We ran MGGAC on MoFe2Al (space group Fm-3m) (remark: not the ground state; doubtful) and found that its magnetization M is 0.78 μB per atom.

When Ca2CoMoO6 (space group I4/m) is calculated with MS-PBEl, the magnetization M is 0.10 μB per atom.

When CoCu2Al(11-20) (space group R3m) (6.5 Å thick film) is calculated with DFT (PBEsol), the magnetization M is 0.35 μB per atom.

When Fe3Co2(101) (space group P4/mmm) (11.0 Å thick film) is calculated with DFT (PBEsol), the magnetization M is 2.32 μB per atom.